## Al-terminated L12 Al3Sc(100) with a flat, clean surface, primitive surface cell
r2SCAN results
outermost interlayer spacing change (+ expansion, − contraction): 1.2 %

## Si-terminated C11b-MoSi2(112) surface, atomically flat and clean, cut with its top layer 0.67 Å above the next (Si) layer, primitive surface cell
r2SCAN results
outermost interlayer spacing change (+ expansion, − contraction): -36.3 %

## D513 Ni2Al3(11-20) with a flat, clean surface, primitive surface cell
r2SCAN results
outermost interlayer spacing change (+ expansion, − contraction): -1.4 %